Computed values

HSE06-D3(BJ)//r2SCAN+rVV10 predicts that the reaction F* + Hf(NEtMe)4 → NEtMe* + HfF(NEtMe)3 (Hf(NEtMe)4 = tetrakis(ethylmethylamido)hafnium) on amorphous SiO2 with 4.1 × 10¹⁴ F atoms/cm² (1.45 nm² cell) (remark: not checked against measurements; one patch of a glass that a learned potential made; the slab has a lower form) has a reaction energy (from the separated reactants to the adsorbed products) of -1.25 eV, a reaction energy (from the separated reactants to the separated products) of -0.72 eV and a desorption energy of the gaseous product of 0.54 eV.
optB88-vdW//r2SCAN+rVV10 predicts that the reaction C12H28NSi* → CH2* + C11H26NSi* at a full inhibitor layer of (dimethylamino)dimethyl(octyl)silane (bound by SiMe2(nOct)(NMe2) → SiC12H28N* + ½ H2; 1.9 per nm²) on bare Ru(0001) (1.57 nm² cell) (remark: r2SCAN+rVV10 missed its lab check on layers' densities and losses; some of the layer's molecules broke further as it was packed; the products may lie far above their lowest places; the reference surface relaxed to a lower form) has a reaction energy (to the adsorbed products) of 0.20 eV.
optB88-vdW//r2SCAN+rVV10 predicts that the reaction C4H11O3Si* + H* → C4H10 + H2O3Si* at a full inhibitor layer of butyltrihydroxysilane (bound by Si(nBu)(OH)3 + OH* → SiC4H11O3* + H2O; 4.2 per nm²) on amorphous HfO2 with 6.7 OH per nm² (1.19 nm² cell) (remark: r2SCAN+rVV10 missed its lab check on layers' densities and losses; one patch of a glass that a learned potential made; other bonds change too) has a reaction energy (to the adsorbed products) of 0.09 eV, a reaction energy (to the separated products) of 0.50 eV and a desorption energy of the gaseous product of 0.42 eV.
r2SCAN+rVV10 gives MoCl5 adsorbed on a full inhibitor layer of 2,2,6,6-tetramethyl-3,5-heptanedione (enol) (bound by Hthd → C11H19O2* + ½ H2; 1.7 per nm²), less one molecule per cell, on bare TiN(100) surface (1.78 nm² cell) (remark: not checked against measurements; its electronic state is in doubt) a molecular adsorption energy (negative if bound) of -6.71 eV.
rev-vdW-DF2//r2SCAN+rVV10 gives the reaction Ru(chd)(CO)3 → Ru(CO)3* + chd* (Ru(chd)(CO)3 = tricarbonyl(1,3-cyclohexadiene)ruthenium) at a full inhibitor layer of 3-hexyne (bound by hexyne → C6H9* + ½ H2; 2.7 per nm²), less one molecule per cell, on bare Cu(111) (1.48 nm² cell) (remark: not checked against measurements; the inhibitors move aside, over an unknown barrier) a reaction energy (from the separated reactants to the adsorbed products) of -0.65 eV.
rev-vdW-DF2//r2SCAN+rVV10 predicts that the reaction Mo(cht)(CO)3 → C10H7MoO3* + H* (by C-H scission; Mo(cht)(CO)3 = tricarbonyl(cycloheptatriene)molybdenum) at a full inhibitor layer of butanal (bound by butanal → C4H7O* + ½ H2; 4.0 per nm²) on bare W(110) (1.48 nm² cell) (remark: not checked against measurements) has a transition-state energy (relative to the separated reactants) of 2.31 eV, an activation barrier (from the adsorbed state) of 2.75 eV and a shift of the transition-state energy by the inhibitor (inhibited less uninhibited surface, each at its best site) of 7.56 eV.
r2SCAN+rVV10 gives the reaction N-H* + MoO2Cl2 → N-MoOCl2(OH)* on dimerized Si(100)-(2×1) slab bearing one NH2 per dimer along one side of the row and one H per dimer along the other (1.18 nm² cell) (remark: other bonds change too) a length of the new H-O bond in the product of 0.97 Å and a length of the new Mo-N bond in the product of 2.01 Å.
rev-vdW-DF2//r2SCAN+rVV10 gives MoO2Cl2 adsorbed on a full inhibitor layer of acetylacetone (enol) (bound by Hacac + OH* → C5H7O2* + H2O; 2.8 per nm²), less one molecule per cell, on OH-terminated wz-CoO(0001), 5.7 bridge-bonded OH per nm², a model for cobalt's native oxide (1.40 nm² cell) (remark: not checked against measurements; includes a rearrangement of the surface; this method nearly closes the oxide's gap) a molecular adsorption energy (negative if bound) of -2.97 eV.
transition-state theory on r2SCAN+rVV10 gives the reaction O-[C3H9Si]* + Ru(EtCp)2 → O-Ru(EtCp)* + [C3H9Si]EtCp (Ru(EtCp)2 = bis(ethylcyclopentadienyl)ruthenium) at a full inhibitor layer of (dimethylamino)trimethylsilane (bound by SiMe3(NMe2) + H* → SiC3H9* + C2H7N; 2.5 per nm²) on a-Si2N2O (NH2: 1.7 nm⁻², OH: 3.4 nm⁻², NH: 3.4 nm⁻²) (1.18 nm² cell, gas at 10 Pa) (remark: not checked against measurements; from a constrained structure, not a true saddle; its edge-sharing tetrahedra may be unusually reactive; one patch of a glass that a learned potential made; the slab has a lower form; with estimated vibrations) a log10 of the prefactor of the reaction from the adsorbed state in s⁻¹ (250 °C) of 12.8 and a log10 of the rate constant of the reaction from the adsorbed state in s⁻¹ (250 °C) of -38.8.
rev-vdW-DF2//r2SCAN+rVV10 gives the reaction [C4H9S]* + HfCl4 → Cl* + [C4H9S]HfCl3* at a full inhibitor layer of butanethiol (bound by BuSH → C4H9S* + ½ H2; 5.0 per nm²), less one molecule per cell, on O-precovered Mo(110) (θ = 0.5 ML, threefold hollows, 2×1 structure) (1.82 nm² cell) (remark: not checked against measurements; the reference layer relaxed to a lower form; the top may be a constrained point on the way into the layer) a transition-state energy (relative to the separated reactants) of -0.03 eV.